[DFT-PBEsol] LaPrHo2Sb2Se2 [I4/mmm] (remark: 4f moments left out): magnetic moment per atom = 0.0 μB/atom
[hybrid DFT (HSE06)] tetragonal lutetium iridium oxide (Lu2IrO6) [P42/mnm]: computed minimum vertical gap between the valence and conduction bands = 1.70 eV
[r²SCAN+rVV10] orthorhombic K6Tl2TaNbO6F6 [Amm2]: theoretical density = 4.98 g/cc, formation energy ΔEcp relative to the most competing phases = 26 meV atom⁻¹, cohesive energy = 4.89 eV/atom
[DFT (r2SCAN)] triclinic bismuth oxide (Bi2O3) [P1]: heat of formation = -1.3 eV/atom; vs measured: Bi2O3 (P21/c): formation enthalpy = -577 kJ/mol (298 K)
[DFT (r2SCAN)] trigonal scandium hafnium titanium nitride (ScHf2Ti6N9) [P-31m], (11-22) surface plane: electron work function = 2.4 eV
[r²SCAN+rVV10] trigonal cesium hafnium nitride (Cs3Hf12N16) [P321]: theoretical density = 10.07 g/cc, formation energy ΔEcp relative to the most competing phases = 17 meV atom⁻¹, cohesive energy = 6.88 eV/atom, DOS at EF = 0.16 per eV per atom
[DFT (r2SCAN)] cubic Sr2GeNbO6 [Fm-3m]: site magnetic moment (max.) = 0.43 μB, saturation magnetic polarisation Js = 0.00 T
[hybrid DFT (HSE06)] tetragonal Sr2MgH2O2 [I4/mmm]: cell volume per atom = 15 Å^3/atom
[r²SCAN+U+rVV10] triclinic Ba2Ca5AgW8O32 [P1], element: O: O vacancy formation energy E_vac at the surface = 2.54 eV
[DFT (r2SCAN)] orthorhombic intermetallic Zr3Ni(001) [Pnma], spin polarization neglected: surface formation energy = 1.9 J/m^2
[DFT (r2SCAN)] monoclinic Zr6C2N [C2/m]: magnetic moment per atom = 0.0 μB/atom
[DFT (r2SCAN)] monoclinic bismuth niobium oxide (Bi5Nb3O16) [P2]: heat of formation = -2.0 eV/atom